Computed values

Crystal	Space group	Case	Functional	Volume [Å3/atom]
La2NiPt0.25Mn0.75O6	P2_1/c, no. 14	random alloy	r²SCAN+U	11.9
TiP	P6_3/mmc, no. 194	-	DFT-r2SCAN	15.5